First-principles data

compound	space group	system	functional	remark	result
K₄Np₃S₈ (potassium neptunium sulfide)	R3̄m	-	r²SCAN+rVV10 shifted to the HSE06 gap	-	static refractive index n(0) 2.11; ε_∞ 4.43; optical constant n at 589 nm 2.23; Δn(λ → ∞) 0.184; refractive-index anisotropy at 589 nm 0.265; optical absorption edge at 1 μm⁻¹ (direct transitions only) 2.60 eV
C₅H₇N₃OS₂	P1̄	-	r²SCAN+rVV10	-	average Bader charge of C 0.52 e; average Bader charge of H 0.14 e; average Bader charge of O -1.23 e; average Bader charge of N -0.97 e; average Bader charge of S 0.29 e
Rh₂CoAl intermetallic	P4/mmm	-	r²SCAN	-	Re ε_r at 633 nm wavelength 2.5; imaginary part of the dielectric function at 633 nm 24
Fe7GaN2	Fm-3m	-	r²SCAN	-	ε_2^inter(0.5 eV) 58; ε_2^inter(0.75 eV) 45; ε_2^inter(1 eV) 33; ε_2^inter(1.25 eV) 23; ε_2^inter(1.5 eV) 22; ε_2^inter(2 eV) 15
calcium digermanide	P6₃mc	-	r²SCAN	-	bulk resistivity times mean free path along the axis where the product is largest 140 ×10⁻¹⁶ Ω m²
uranium diarsenide	Pnma	-	r²SCAN	-	average Bader volume per U atom 20.4 Å³; average Bader volume per As atom 23.0 Å³
Pb₂(CO₃)F₂	Pbcn	-	r²SCAN	-	per-atom electron population of the occupied Pb(6s) states 1.9; lead 6s band centre (filled states only, valence band top at zero) -5.19 eV; per-atom electron population of the occupied Pb(6p) states 0.8; lead 6p band centre (filled states only, valence band top at zero) -3.95 eV; per-atom electron population of the occupied C(2p) states 1.4; carbon 2p band centre (filled states only, valence band top at zero) -5.99 eV
SnSbS₂Br	P2₁/m	-	r²SCAN+rVV10	-	average Bader volume per Sn atom 34.2 Å³; average Bader volume per Sb atom 21.6 Å³; average Bader volume per S atom 28.1 Å³; average Bader volume per Br atom 37.1 Å³
CsTlZrF₆ (cesium thallium zirconium fluoride)	P312	-	r²SCAN	-	formation enthalpy -3.38 eV per atom
Sc₃Zn₂Ga₃ intermetallic	Cmcm	-	r²SCAN	-	bare plasma frequency ω_pl 2.67 eV; Fermi velocity v_F (rms) 3.56 ×10⁵ m/s; ρ_0 × λ 26.1 ×10⁻¹⁶ Ω m²; lowest Drude plasma frequency 2.12 eV; plasma frequency along the direction where it is highest 2.98 eV; ρλ along the most favorable axis 21.0 ×10⁻¹⁶ Ω m²
PdPtGa intermetallic	Pnma	-	r²SCAN	-	Re ε_r at 633 nm wavelength -8.4; imaginary part of the dielectric function at 633 nm 22
TlHgInCl₂ (thallium mercury indium chloride)	P2₁/m	-	r²SCAN+rVV10	-	V/N 29.6 Å3/atom
EuNi₉Ge₄ (europium nickel germanide)	I4/mcm	-	r²SCAN	-	Eu 5d contribution to N(E_F) in states per eV per Eu atom 0.49; Eu 4f contribution to N(E_F) in states per eV per Eu atom 0.91; Ni 3d contribution to N(E_F) in states per eV per Ni atom 0.83; Ge 4s contribution to N(E_F) in states per eV per Ge atom 0.059; Ge 4p contribution to N(E_F) in states per eV per Ge atom 0.42
RbPaVO₄ (rubidium protactinium vanadium oxide)	Imma	-	r²SCAN+U	-	formation enthalpy -2.85 eV per atom
CaAgScCl₆ (calcium silver scandium chloride)	P3̄1c	-	HSE	-	theoretical bandgap 4.43 eV
WOF₃	C2/m	-	r²SCAN+U+rVV10	-	hull distance 0.0 meV per atom; calculated density 6.90 g/cm3
BaCaAg2In2	P-3m1	-	r²SCAN	-	V/N 28.6 Å3/atom
Mg2PdSn	Pmmn	119Sn Mössbauer spectrum	r²SCAN	-	Sn Mössbauer isomer shift with respect to CaSnO₃ or SnO₂ 1.94 mm/s; quadrupolar splitting for Sn -0.45 mm/s; electric field gradient V_zz at Sn 5.29 ×10²¹ V/m²; tin electric field gradient (EFG) asymmetry parameter 0.32
Cr₃Am(BO₃)₄	C2	-	r²SCAN+U	-	V/N 9.9 Å3/atom
CaLaAl₃O₇ (calcium lanthanum aluminum oxide)	Cmm2	-	r²SCAN	-	m_h* (∥ b) 2.9 m_e; hole effective mass along [001] 3.2 m_e; hole effective mass along [100] 19 m_e
Ba3Sc2Ge4O14	C2	-	r²SCAN	-	average Bader charge of Ba 1.64 e; average Bader charge of Sc 2.10 e; average Bader charge of Ge 2.44 e; average Bader charge of O -1.35 e
SrLa₂MgIr intermetallic	P4/mmm	-	r²SCAN	-	volume-specific absorption cross-section σ_abs/V of a small sphere in H₂O (400–700 nm) 26 μm²/μm³; volume-specific absorption cross-section σ_abs/V of a small sphere in H₂O (700–1350 nm) 6.3 μm²/μm³
La3Pt5Si	Imma	-	r²SCAN	-	per-atom electron population of the occupied La(5d) states 2.1; centre of gravity of the occupied La 5d states with respect to the Fermi energy -2.94 eV; per-atom electron population of the occupied La(4f) states 0.2; centre of gravity of the occupied La 4f states with respect to the Fermi energy -2.43 eV; per-atom electron population of the occupied Pt(5d) states 9.0; centre of gravity of the occupied Pt 5d states with respect to the Fermi energy -3.24 eV
C6H6N2O	P21/c	-	r²SCAN + spin-orbit coupling	-	spin splitting of the valence band 0.00 meV; VB spin-splitting coefficient α 0.00 eV Å; spin splitting Δ_CB 0.00 meV; conduction-band spin-splitting coefficient α 0.00 eV Å
Sr2CeHfO6	P21/c	-	r²SCAN shifted to the HSE06 gap	-	RI at 589 nm (23° from the c axis) 2.02; b-axis refractive index at 589 nm 2.03; refractive index n at 12° from [100] (λ = 589 nm) 2.03
Li₁₃Si₄ (lithium silicide)	Pbam	-	r²SCAN	metallic, and in good metals electrons carry most of the heat	Pugh's ratio B/G 1.15; longitudinal speed of sound 7.48 km/s; transverse sound velocity 4.75 km/s; Debye-averaged speed of sound 5.22 km/s; Debye temperature T_D 622 K; κ_min 1.5 W m-1 K-1
AlThSbO₆	P312	-	r²SCAN shifted to the HSE06 gap	-	static refractive index n(0) 1.88; ε_∞ 3.52; optical constant n at 589 nm 1.90; Δn(λ → ∞) 0.010; refractive-index anisotropy at 589 nm 0.010; Abbe value 52
Ca₂NiPt₃Si₄ (calcium nickel platinum silicide)	P4̄m2	-	r²SCAN	-	D(E_F) with spin-orbit interaction 0.44 per eV per atom; cohesive energy E_c including the spin-orbit interaction 5.20 eV per atom
La₃Pt₈Ag intermetallic	R3m	-	r²SCAN	-	bulk resistivity times mean free path along the axis where the product is largest 20.9 ×10⁻¹⁶ Ω m²
Na₃CrV₃S₈ (sodium chromium vanadium sulfide)	R3m	-	r²SCAN	-	formation enthalpy -1.25 eV per atom
BaAl₂SiS₆	P1	-	r²SCAN	-	effective electron mass at 16° to the b* axis 0.38 m_e; effective mass m_n* for electrons 17° away from [111̄] 0.45 m_e; effective mass m_n* for electrons 19° away from [101] 0.61 m_e
RaAc2PdO5	P4/mbm	-	r²SCAN	-	energy separation between the two highest valence bands 0.00 eV